At the ωB97M-V/C-PCM//B3LYP-D4 level, the aqueous cleavage of the Ga-P bond of Ga(OH)2(H2O)-PH2 (a cluster model of GaP) by acid hydrolysis with H3O⁺ (2 further explicit waters, etchant at 1 mol/L, hydrolysis) (remark: this method missed its lab check; includes the metal's uptake of water; the metal may hold too few waters) shows a Gibbs energy of the reactant complex relative to the separated reactants (25 °C) of -39.5 kJ/mol, a Gibbs energy of the first transition state relative to the separated reactants (3 H transfers, 25 °C) of 32.6 kJ/mol and a Gibbs energy of the product complex relative to the separated reactants (25 °C) of -24.1 kJ/mol.
According to ωB97M-V/C-PCM//B3LYP-D4, the aqueous cleavage of the Ge-Si bond of Ge(OSiH3)3-SiH3 (a cluster model of SiGe under its native oxide) by HF (direct reaction in 1 M etchant without forming an adduct, 3 extra explicit solvent waters) (remark: this method missed its lab check) has a Gibbs energy of the reactant complex relative to the separated reactants (25 °C) of 32.3 kJ/mol, a Gibbs energy of the transition state relative to the separated reactants (Ge-F forms, Ge-Si breaks and 4 H transfers, 25 °C) of 200.2 kJ/mol and a Gibbs energy of the product complex relative to the separated reactants (25 °C) of 5.8 kJ/mol.
According to LC-ωPBE-D3(BJ)/SMD//B3LYP-D4, the NH₃-assisted Ge-Si hydrolysis step in aqueous etching of SiGe (modeled by the GeH₂(SiH₃)-SiH₃ cluster) (direct reaction in 1 M etchant without forming an adduct, 3 extra explicit solvent waters) (remark: this method missed its lab check) has a Gibbs energy of the reactant complex relative to the separated reactants (25 °C) of 26.4 kJ/mol, a Gibbs energy of the intermediate relative to the separated reactants (with the bond broken and a new group on the center, 25 °C) of 152.0 kJ/mol, a Gibbs energy of the second transition state relative to the separated reactants (H transfer, 25 °C) of 156.9 kJ/mol and a Gibbs energy of the product complex relative to the separated reactants (25 °C) of 38.7 kJ/mol.
According to r²SCAN-D4/SMD//B3LYP-D4, Si–Si bond cleavage in the SiGe cluster model Si(GeH₃)₂(OH)-SiH₃ by OH⁻ in aqueous solution (3 additional explicit water molecules, 1 M etchant, associative mechanism) (remark: this method missed its lab check) has a Gibbs energy of the reactant complex relative to the separated reactants (25 °C) of -20.0 kJ/mol, a Gibbs energy of the first transition state relative to the separated reactants (Si-O forms, 25 °C) of 37.2 kJ/mol, a Gibbs energy of the first intermediate relative to the separated reactants (adduct, 25 °C) of 4.9 kJ/mol, a Gibbs energy of the second transition state relative to the separated reactants (Si-Si breaks, 25 °C) of 27.0 kJ/mol, a Gibbs energy of the second intermediate relative to the separated reactants (with the bond broken and a new group on the center, 25 °C) of 6.4 kJ/mol and a Gibbs energy of the third transition state relative to the separated reactants (H transfer, 25 °C) of -2.0 kJ/mol.